Simulation summary

crystal  symmetry  system  functional  result
trigonal Be2 Li1 Na1 P2  P-3m1, No. 164  -  PET-OMAD-S (machine-learned potential)  minimum optical phonon frequency ω_min at the Γ point (imaginary modes negative) 116.8 1/cm; average lattice thermal conductivity at 300 K 7.304 W/mK; basal-plane (⊥ c) lattice thermal conductivity at T = 300 K 9.959 W/mK; lattice thermal conductivity κL along c at 300 K 1.996 W/mK; average lattice thermal conductivity of the isotopically pure crystal at 300 K 7.342 W/mK
rhombohedral Al1 In6 Sb7  R3m, No. 160  -  GGA-PBEsol  minimum optical phonon frequency ω_min at the Γ point (imaginary modes negative) 20.13 1/cm; average lattice thermal conductivity at 300 K 8.793 W/mK; basal-plane (⊥ c) lattice thermal conductivity at T = 300 K 9.451 W/mK; lattice thermal conductivity κL along c at 300 K 7.478 W/mK; average lattice thermal conductivity of the isotopically pure crystal at 300 K 8.843 W/mK
orthorhombic Au1 Ta1  Cmcm, No. 63  -  HSE  minimum optical phonon frequency ω_min at the Γ point (imaginary modes negative) 50.02 1/cm
orthorhombic Cu1 La2 Si1  Pmmm, No. 47  -  HSE  minimum optical phonon frequency ω_min at the Γ point (imaginary modes negative) 53.56 1/cm
TiMo2AlN4  P3m1  -  GGA-PBEsol  minimum optical phonon frequency ω_min at the Γ point (imaginary modes negative) 79.75 1/cm
hexagonal Al1 Lu1 Sn1  P-6m2, No. 187  -  r²SCAN  minimum optical phonon frequency ω_min at the Γ point (imaginary modes negative) 80.72 1/cm
ZrSi2O6  P-31m  -  GGA-PBEsol  minimum optical phonon frequency ω_min at the Γ point (imaginary modes negative) 204.9 1/cm; relative permittivity εr (electronic contribution, averaged over directions) 4.230; average lattice thermal conductivity at 300 K 19.14 W/mK; basal-plane (⊥ c) lattice thermal conductivity at T = 300 K 20.64 W/mK; lattice thermal conductivity κL along c at 300 K 16.15 W/mK; average lattice thermal conductivity of the isotopically pure crystal at 300 K 19.57 W/mK
Ca2Al2Se5  Ima2  -  GGA-PBEsol  minimum optical phonon frequency ω_min at the Γ point (imaginary modes negative) 29.42 1/cm
monoclinic As1 B2 Ga2 N2 Sb1  Cm, No. 8  -  r²SCAN  minimum optical phonon frequency ω_min at the Γ point (imaginary modes negative) 88.20 1/cm
monoclinic C4 Ti2 V3  C2/m, No. 12  under 4 GPa  PET-OMAD-S (machine-learned potential)  minimum optical phonon frequency ω_min at the Γ point (imaginary modes negative) 210.0 1/cm
trigonal As2 Eu1 Mg2  P-3m1, No. 164  biaxially strained by -1.5% in the (0001) plane  HSE  minimum optical phonon frequency ω_min at the Γ point (imaginary modes negative) 96.35 1/cm
orthorhombic Hg1 O6 Ta2  Imm2, No. 44  -  GAM  minimum optical phonon frequency ω_min at the Γ point (imaginary modes negative) -129.9 1/cm
orthorhombic Cd2 Mg2 Se1 Te3  Amm2, No. 38  -  PET-MAD-S 1.6 (machine-learned potential)  minimum optical phonon frequency ω_min at the Γ point (imaginary modes negative) 29.82 1/cm
orthorhombic Hf1 O8 Si2 Ti1  C222, No. 21  -1.5% strain applied along the [010] axis  GGA-PBEsol  minimum optical phonon frequency ω_min at the Γ point (imaginary modes negative) 120.8 1/cm; average lattice thermal conductivity at 300 K 6.601 W/mK; average lattice thermal conductivity of the isotopically pure crystal at 300 K 6.614 W/mK
Cu2HfSe3  C2/m  -  PET-OMat-S (machine-learned potential)  minimum optical phonon frequency ω_min at the Γ point (imaginary modes negative) 29.92 1/cm; average lattice thermal conductivity at 300 K 0.904 W/mK; average lattice thermal conductivity of the isotopically pure crystal at 300 K 0.907 W/mK
tetragonal Co4 Cu1 Sc5  P4/mmm, No. 123  -  r²SCAN  minimum optical phonon frequency ω_min at the Γ point (imaginary modes negative) 66.13 1/cm